Relaxed structures from a DFT study of Sb substituting for Si at the coincidence interface of Si-terminated CoSi2(111) with bcc Ta(110)

They can include metastable forms and reference structures, such as a clean host or a free molecule. Learned potentials proposed many of the starting structures, and made any amorphous part.

A slab (Co40SbSi79Ta64), relaxed in r2SCAN with the first 46 atoms held:
184
Lattice="-7.5171 6.51 0 -11.2757 -6.51 0 0 0 32.52" pbc="T T F"
Ta -9.664 -2.753 13.342
Ta -4.026 0.502 13.342
Ta -9.884 -5.532 13.446
Ta -7.089 -3.872 13.446
Ta -4.246 -2.277 13.446
Ta -1.451 -0.617 13.446
Ta -12.078 1.443 13.362
Ta -6.44 4.698 13.362
Ta -12.563 -4.245 13.474
Ta -12.2 -1.425 13.501
Ta -6.924 -0.99 13.474
Ta -14.822 -0.315 13.495
Ta -9.559 0.113 13.534
Ta -6.562 1.83 13.501
Ta -9.183 2.94 13.495
Ta -3.922 3.368 13.534
Si -11.538 -5.493 15.456
Si -13.61 -2.161 15.462
Si -5.9 -2.238 15.456
Si -7.972 1.094 15.462
Si -15.421 1.192 15.481
Si -9.783 4.447 15.481
Si -9.727 -1.806 15.61
Si -11.273 0.977 15.641
Si -4.089 1.449 15.61
Si -5.635 4.232 15.641
Co -11.519 -3.186 15.871
Co -13.409 0.112 15.93
Co -5.881 0.069 15.871
Co -7.771 3.367 15.93
Co -7.893 -3.146 15.977
Co -2.255 0.109 15.977
Co -17.198 -0.037 16.06
Co -11.56 3.218 16.06
Co -9.548 0.086 16.647
Co -3.91 3.341 16.647
Si -13.279 -4.304 16.847
Si -7.641 -1.049 16.847
Si -9.732 -4.263 16.88
Si -4.094 -1.008 16.88
Si -13.495 2.228 16.899
Si -7.856 5.483 16.899
Si -11.634 -1.023 17.003
Si -15.302 -0.924 17.036
Si -5.996 2.232 17.003
Si -9.663 2.331 17.036
Sb -6.86 -1.054 4.345
Ta -5.72 -3.078 6.433
Ta -8.006 0.968 6.443
Ta -11.32 -6.343 6.515
Ta -8.503 -4.76 6.5
Ta -11.109 -3.5 6.513
Ta -13.682 -2.271 6.526
Ta -8.382 -1.93 6.475
Ta -2.833 -1.468 6.499
Ta -16.26 -1.055 6.515
Ta -10.885 -0.633 6.506
Ta -5.345 -0.167 6.477
Ta -13.423 0.55 6.489
Ta -2.612 1.41 6.511
Ta -10.619 2.199 6.466
Ta -5.216 2.653 6.51
Ta -7.808 3.849 6.49
Ta -7.09 -3.907 8.735
Ta -4.275 -2.284 8.721
Ta -6.864 -1.051 8.711
Ta -9.448 0.179 8.746
Ta -12.024 1.385 8.733
Ta -9.215 3.012 8.737
Ta -9.914 -5.532 8.772
Ta -12.502 -4.305 8.786
Ta -15.085 -3.081 8.794
Ta -9.696 -2.679 8.778
Ta -12.27 -1.454 8.786
Ta -1.455 -0.652 8.767
Ta -14.848 -0.242 8.772
Ta -4.035 0.584 8.776
Ta -6.636 1.801 8.752
Ta -6.394 4.639 8.77
Ta -11.317 -6.348 11.087
Ta -8.497 -4.705 11.08
Ta -11.117 -3.497 11.092
Ta -5.678 -3.08 11.067
Ta -13.686 -2.269 11.143
Ta -8.256 -1.861 11.083
Ta -2.878 -1.46 11.078
Ta -16.248 -1.047 11.108
Ta -10.854 -0.643 11.105
Ta -5.483 -0.247 11.073
Ta -13.443 0.569 11.084
Ta -8.047 0.976 11.12
Ta -2.622 1.391 11.103
Ta -10.611 2.21 11.089
Ta -5.231 2.6 11.105
Ta -7.822 3.805 11.086
Si -11.638 -3.125 18.399
Si -7.908 -3.132 18.377
Si -17.29 0.115 18.428
Si -13.53 0.143 18.442
Si -5.997 0.13 18.393
Si -2.27 0.124 18.38
Si -11.652 3.371 18.427
Si -7.89 3.4 18.441
Si -9.888 0.191 18.773
Si -4.243 3.441 18.775
Co -13.567 -4.178 19.087
Co -9.793 -4.213 19.146
Co -4.155 -0.955 19.148
Co -7.936 -0.916 19.073
Co -13.561 2.315 19.168
Co -7.924 5.572 19.167
Co -11.724 -0.979 19.263
Co -15.419 -0.887 19.3
Co -6.085 2.272 19.26
Co -9.781 2.371 19.301
Si -11.689 -5.278 19.945
Si -6.052 -2.021 19.931
Si -9.787 -2.064 19.968
Si -13.563 -2.041 20.046
Si -7.923 1.216 20.038
Si -4.149 1.193 19.985
Si -15.435 1.272 19.999
Si -11.716 1.255 20.036
Si -9.796 4.532 20.001
Si -6.08 4.51 20.027
Si -13.567 -4.198 21.478
Si -9.804 -4.194 21.487
Si -7.923 -0.944 21.451
Si -4.156 -0.935 21.49
Si -13.563 2.314 21.513
Si -7.933 5.581 21.512
Si -15.451 -0.927 21.594
Si -11.701 -0.946 21.568
Si -9.808 2.326 21.589
Si -6.056 2.312 21.564
Co -11.691 -5.259 22.24
Co -9.793 -2.024 22.248
Co -6.047 -2.013 22.218
Co -13.573 -2.045 22.318
Co -11.686 1.228 22.324
Co -7.931 1.206 22.308
Co -4.165 1.229 22.278
Co -15.447 1.261 22.298
Co -9.807 4.5 22.301
Co -6.066 4.483 22.307
Si -7.919 -3.084 23.047
Si -6.042 0.138 23.05
Si -11.675 -3.104 23.069
Si -13.575 0.146 23.069
Si -9.804 0.131 23.075
Si -17.336 0.165 23.055
Si -2.289 0.162 23.056
Si -11.701 3.415 23.061
Si -7.934 3.388 23.08
Si -4.184 3.393 23.088
Si -9.82 -2.021 24.543
Si -6.043 -2.022 24.525
Si -11.687 -5.273 24.564
Si -13.58 -2.024 24.608
Si -11.662 1.21 24.628
Si -7.94 1.236 24.598
Si -4.203 1.214 24.592
Si -15.452 1.29 24.602
Si -9.81 4.504 24.601
Si -6.05 4.492 24.604
Co -7.931 -3.033 25.322
Co -6.091 0.115 25.321
Co -17.318 0.155 25.339
Co -13.588 0.163 25.345
Co -2.289 0.169 25.341
Co -11.699 3.406 25.348
Co -11.679 -3.102 25.361
Co -9.783 0.115 25.354
Co -7.94 3.41 25.366
Co -4.175 3.388 25.375
Si -13.564 -4.186 26.023
Si -9.814 -4.211 25.971
Si -15.452 -0.943 26.005
Si -11.738 -0.932 25.982
Si -4.147 -0.924 25.968
Si -13.576 2.31 25.963
Si -9.829 2.337 25.987
Si -6.043 2.323 25.98
Si -7.927 5.599 26.006
